silicon (100) surface in the 2×1 reconstruction with one fluorine atom at each end of every dimer, etch step F2(g) → F (on a further Si and a further Si) + F (on a further Si), with the surface's Si-Si parted (the first reaction of F2 near the Sn-Si back bond of (*Si)SnF3; once the site has reacted with 2 F2; Sn in place of the reacting Si atom), 1.18 nm² surface cell; r2SCAN+rVV10 (remark: this method missed its lab check on barriers; another bond may react more easily; no saddle was found); E_a from the start of the path 0.00 eV
hydroxylated α-cristobalite SiO2(101) with 4.9 single silanols per nm², etch step (*NH)(*O)2SiF + HF(g) + HF(g) → (*O)2SiF2···*NH2 + HF(g) (HF adding across the Si-N back bond, with a second HF as the proton's relay; NH in place of one of the site's O neighbours), 1.63 nm² surface cell; HSE06-D3(BJ)//r2SCAN+rVV10 (remark: r2SCAN+rVV10 missed its lab check on barriers); activation barrier relative to the adsorbed state 0.61 eV; transition state energy with respect to the separated reactants -0.37 eV; reverse activation energy from the adsorbed products 0.35 eV